Calculated properties

- B₉BeH₃O₁₆ (space group #1): DFT (r2SCAN) atomic volume 7.0 Å³ per atom
- Cr₃Si₅Zr₂ (space group #46): DFT (r2SCAN) atomic volume 15.5 Å³ per atom
- LaThCo4B4 (space group Cmmm): DFT (r2SCAN) atomic volume 12.8 Å³ per atom
- Sc2Te (space group P63/mmc): r²SCAN+rVV10 atomic volume 25.9 Å³ per atom
- MgMn₂O₂P₂Sr₂ (space group #139): DFT (r2SCAN) atomic volume 16.8 Å³ per atom
- Rh3PtAl4 (space group P4/mmm): DFT (r2SCAN) atomic volume 13.5 Å³ per atom
- AsFeNi₄Te₂ (space group #7): DFT (r2SCAN) atomic volume 17.6 Å³ per atom
- Fe3Co4Al (space group P4/mbm): DFT (r2SCAN) atomic volume 11.4 Å³ per atom